DFT results

| Compound | Space group | Functional | ΔHf [eV per atom] |
|---|---|---|---|
| Rh2ZnIn | P4/mmm | SCAN+rVV10 | -0.5 |
| cubic Laves phase LaRh2 | - | MACE-MPA-0 (machine-learned potential) | -0.7 |
| Ir2NiGa | P4/mmm | GGA-PBEsol | -0.2 |
| ZnCd2Al2S6 | P1 | SG4 | -0.8 |